{"formula": "free-standing (112) slab of tetragonal (P42/nmc) ZrO2 with 8 cation layers", "case": "indexing cell 3.6 Å × 3.6 Å × 5.2 Å, HF uptake of 3 per 37 Å² per side", "xc": "r²SCAN on r²SCAN+rVV10 geometries", "remark": "not checked against measurements; it may have no barrier to the lower form; only metastable", "surface energy (mean of both faces, relative to the crystal and free HF at 0 K) [J/m²]": -1.1, "energy relative to the bulk monoclinic (P21/c) phase and free HF at 0 K [meV per cation]": -227.5, "energy change from the bare film (per HF taken up, negative if favorable) [eV]": -2.137}
{"formula": "isolated slab of 6 cation layers cut parallel to the (100) plane of β-Ga2O3 (space group C2/m)", "case": "indexed to lattice parameters 12.2, 3.0 and 5.8 Å, clean slab with relaxed in-plane lattice vectors, areas of the bulk-truncated slab", "xc": "one-shot HSE06 on r²SCAN+rVV10 orbitals and geometries", "remark": "not checked against measurements", "surface energy (mean of both faces) [J/m²]": 0.5, "energy relative to the bulk β (C2/m) phase [meV per cation]": 93.8}
{"formula": "Mo5Si3", "sg": "I4/mcm", "case": "(100) surface, outer planes as cut: Si2/Mo2/Mo2/Si2 at depths of 0.0/0.6/1.0/1.6 Å, axes: 9.7 × 9.7 × 4.9 Å", "xc": "r²SCAN+rVV10//rev-vdW-DF2", "remark": "not checked against measurements", "surface energy (at mid-range chemical potentials) [J/m²]": 2.8}
{"formula": "Pbcn Hf0.5Zr0.5O2 (100) slab in vacuum (6 cation layers)", "case": "Miller indices referred to a 4.9 × 5.7 × 5.2 Å cell, alternating Hf and Zr planes, 2 H2O adsorbed per 30 Å² cell on each surface", "xc": "r²SCAN+rVV10", "remark": "this method missed its lab check", "surface energy (mean of both faces, relative to the crystal and free H2O at 0 K) [J/m²]": 0.0, "energy change from the bare film (per H2O taken up, negative if favorable) [eV]": -2.108}
{"formula": "free-standing SnO2(100) thin film (rutile, P42/mnm, 5 cation layers)", "case": "bare surfaces", "xc": "r²SCAN on r²SCAN+rVV10 geometries", "remark": "not checked against measurements", "surface energy (mean of both faces) [J/m²]": 1.5, "energy relative to the bulk rutile (P42/mnm) phase [meV per cation]": 551.7, "magnitude of the difference between its faces' vacuum levels [eV]": 0.00}
{"formula": "a free-standing (101) film of 6 cation layers cut from rutile (P42/mnm) GeO2", "case": "2×1 cell, with 1 NH3 taken up on each face per 46 Å² cell", "xc": "PBEsol on r²SCAN+rVV10 geometries", "remark": "not checked against measurements", "surface energy (mean of both faces, relative to the crystal and free NH3 at 0 K) [J/m²]": 1.0, "energy relative to the bulk rutile (P42/mnm) phase and free NH3 at 0 K [meV per cation]": 244.9, "energy change from the bare film (per NH3 taken up, negative if favorable) [eV]": -1.709}
{"formula": "orthorhombic iridium silicide (IrSi)", "sg": "Pnma", "case": "(101) surface plane, outer planes as cut: Si/Si/Si/Si at depths of 0.0/0.5/1.5/2.1 Å, axes: 5.6 × 3.3 × 6.3 Å", "xc": "r²SCAN+rVV10//rev-vdW-DF2", "remark": "not checked against measurements; the surface reconstructs far from this termination", "surface energy (at mid-range chemical potentials) [J/m²]": 3.4}
{"formula": "a free-standing (100) film of 6 cation layers cut from brookite (Pbca) TiO2", "case": "indexed on a 9.2 × 5.4 × 5.1 Å cell, with 1 × (O replaced by 2 F) on each face per 28 Å² cell", "xc": "LDA on r²SCAN+rVV10 geometries", "remark": "not checked against measurements", "surface energy (mean of both faces, relative to the crystal and free HF and H2O at 0 K) [J/m²]": 0.2, "energy change from the bare film (per O replaced by 2 F, taking up HF and giving off H2O, negative if favorable) [eV]": -1.772, "magnitude of the difference between its faces' vacuum levels [eV]": 0.00}
{"formula": "Al3Ta", "sg": "I4/mmm", "case": "(101) surface, outer planes as cut: Al/Al/Ta/Al at depths of 0.0/0.9/1.8/2.6 Å, axes: 3.8 × 3.8 × 8.6 Å", "xc": "r²SCAN+rVV10//rev-vdW-DF2", "remark": "not checked against measurements", "surface energy (at mid-range chemical potentials) [J/m²]": 2.2}
{"formula": "Pbcn HfO2 (101) slab in vacuum (8 cation layers)", "case": "indexing cell 4.9 Å × 5.7 Å × 5.2 Å, H2O uptake of 3 per 41 Å² per side", "xc": "LDA on r²SCAN+rVV10 geometries", "remark": "the same calculation in r2SCAN+rVV10 missed its lab check", "surface energy (mean of both faces, relative to the crystal and free H2O at 0 K) [J/m²]": -0.4, "energy change from the bare film (per H2O taken up, negative if favorable) [eV]": -1.850}
{"formula": "free-standing wz-ZnO(11-20) (bulk space group P6_3mc, thickness of 14 cation layers)", "case": "bare surfaces", "xc": "PBEsol on r²SCAN+rVV10 geometries", "remark": "not checked against measurements", "surface energy (mean of both faces) [J/m²]": 1.0, "energy relative to the bulk wurtzite (P63mc) phase [meV per cation]": 135.7, "magnitude of the difference between its faces' vacuum levels [eV]": 0.01}
{"formula": "RuAl", "sg": "Pm-3m", "case": "(100) surface, outer planes as cut: Ru/Al/Ru/Al at depths of 0.0/1.5/3.0/4.5 Å", "xc": "optB88-vdW//rev-vdW-DF2", "remark": "not checked against measurements", "surface energy (at mid-range chemical potentials) [J/m²]": 3.8}
{"formula": "TaSi2", "sg": "P6422", "case": "(10-10) surface, outer planes as cut: Si2/Si/Ta2/Si at depths of 0.0/0.7/1.4/2.2 Å", "xc": "optB88-vdW//rev-vdW-DF2", "remark": "not checked against measurements", "surface energy (at mid-range chemical potentials) [J/m²]": 2.0}
{"formula": "cubic NiAl intermetallic", "sg": "Pm-3m", "case": "(201) surface plane, miscut from aluminum-terminated (100), not reconstructed, energetically preferred edge in PBEsol at the middle of the chemical potential range, most undercoordinated atom Al with 8 neighbors, 0.5 Al atoms per period short of the bulk-plus-terrace count", "xc": "RPBE on rescaled PBEsol geometries", "remark": "not checked against measurements", "surface energy (chemical potentials midway between the pure elements' limits) [J/m²]": 1.7}
{"formula": "(-201) slab in vacuum with 6 cation layers cleaved from bulk θ-Al2O3 (space group C2/m)", "case": "indexing cell: 11.8 × 2.9 × 5.6 Å, adsorbates: none", "xc": "one-shot HSE06 on r²SCAN+rVV10 orbitals and geometries", "remark": "not checked against measurements", "surface energy (mean of both faces) [J/m²]": 1.3, "energy relative to the bulk α (corundum, R-3c) phase [meV per cation]": 313.8, "energy of the crystal that it was cut from relative to the bulk α (corundum, R-3c) phase [meV per cation]": 45.1}
{"formula": "free-standing (0001) film of 9 cation layers cut from layered hexagonal (P63/mmc) AlN", "case": "indexing cell: 3.3 × 3.3 × 4.1 Å, adsorbates: none", "xc": "HSE06 on r²SCAN+rVV10 geometries", "remark": "not checked against measurements", "surface energy (mean of both faces) [J/m²]": 0.9, "energy relative to the bulk wurtzite (P63mc) phase [meV per cation]": 342.5, "energy of the crystal that it was cut from relative to the bulk wurtzite (P63mc) phase [meV per cation]": 227.8, "magnitude of the difference between its faces' vacuum levels [eV]": 0.00}
{"formula": "cubic Cu", "sg": "Fm-3m", "case": "(557) surface plane, unreconstructed (111) vicinal", "xc": "PBEsol", "remark": "not checked against measurements", "surface energy [J/m²]": 1.8, "measured": "Cu (Fm-3m): mean surface energy = 1.6 J/m² (solid just below melting point, approximate)"}
{"formula": "cubic PdAl intermetallic", "sg": "P213", "case": "(201) surface plane, outer planes as cut: Al/Pd/Pd/Pd at depths of 0.0/0.2/0.4/0.8 Å", "xc": "RPBE//rev-vdW-DF2", "remark": "not checked against measurements", "surface energy (at mid-range chemical potentials) [J/m²]": 1.6}
{"formula": "unsupported (111) thin film of fluorite-structured CeO2 (Fm-3m) with 5 cation layers", "case": "1 O per face in a 51 Å² surface unit cell, each replaced with 2 F", "xc": "one-shot HSE06 on r²SCAN+rVV10 orbitals and geometries", "remark": "not checked against measurements", "surface energy (mean of both faces, relative to the crystal and free HF and H2O at 0 K) [J/m²]": 0.3, "energy relative to the bulk cubic (fluorite, Fm-3m) phase and free HF and H2O at 0 K [meV per cation]": 86.2, "energy change from the bare film (per O replaced by 2 F, taking up HF and giving off H2O, negative if favorable) [eV]": -1.695, "change in ionisation energy from the bare film (from the bulk band edge, mean of both faces) [eV]": 1.16}